Compound & System & Theory & Remark & Result \\
\hline
CH2OH adsorbed on Rh(100) & - & RPBE//rev-vdW-DF2 & the same calculation in rev-vdW-DF2 missed its lab check & formation energy (against CH4(g), H2O(g) and H2(g)) 1.62 eV \\
adsorbed CH3CHOH on Ir(111) with preadsorbed Cl at 7.8 atoms/nm² & 1.03 nm² cell & rev-vdW-DF2 & this method missed its lab check on clean surfaces; the search may have missed a lower arrangement of the layer & formation energy (against CH4(g), H2O(g) and H2(g)) 1.89 eV; change in adsorption energy from the clean surface (positive if weaker) 0.76 eV \\
CHOH(ads) on CH2CHCH2-precovered Ru(0001) with a CH2CHCH2 areal density of 2.9 × 10^14 cm⁻² & 1.02 nm² cell & rev-vdW-DF2 & this method missed its lab check on clean surfaces; an adsorbed state may be short-lived & formation energy (against CH4(g), H2O(g) and H2(g)) 1.44 eV; change in adsorption energy from the clean surface (positive if weaker) 0.30 eV \\